HSE06 on r²SCAN geometries run on Si [#227], O interstitial at the 90° Shockley partial dislocation, Burgers vector 1/6⟨112⟩, line along ⟨110⟩, glide plane (111), core structure: glide set, with the double-period reconstruction, one defect per 15.4 Å of line (remark: not checked against measurements) finished: most stable charge state at the dislocation core with the Fermi level at mid-gap = 0.00 e, ground-state charge of the defect in bulk material away from the dislocation, EF at the middle of the band gap = 0.00 e